Calculated properties

When a regular As-As bond near the interface of Al2O3 on As-terminated In0.5Ga0.5As(001) (1.2 Å into the In0.5Ga0.5As from interface 2, the lower As-terminated (001) face of In0.5Ga0.5As against Al2O3) is calculated with HISS (remark: one site in one model; shallow levels aren't counted; a lower state of another sort isn't counted), the equilibrium defect charge state across the full band gap of In<sub>0.5</sub>Ga<sub>0.5</sub>As is 0.00 e.

We ran DFT-r2SCAN on an In vacancy near the interface of pseudomorphic In0.5Ga0.5As on InP(001) (0.8 Å into the InP from interface 1, at a site bonded to 2 As + 2 P) (remark: one site in one model; shallow levels aren't counted; the defect moves or rebonds away from this site) and found that its equilibrium defect charge state across the full band gap of In<sub>0.5</sub>Ga<sub>0.5</sub>As is 1 e.